First-principles data

According to r2SCAN+rVV10, SnY3Se2 [C2/c] has an Y 4d PDOS per atom integrated over occupied states of 2.0, a Sn 5s PDOS per atom integrated over occupied states of 1.3, a centre of gravity of the occupied Sn 5s states with respect to the Fermi energy of -7.75 eV, a Sn 5p PDOS per atom integrated over occupied states of 3.2, a centre of gravity of the occupied Sn 5p states with respect to the Fermi energy of -2.01 eV and a Se 4p PDOS per atom integrated over occupied states of 4.6.

According to r²SCAN, CoTh2 [C2/m] has a minimum thorium–cobalt bond distance d_min of 2.66 Å.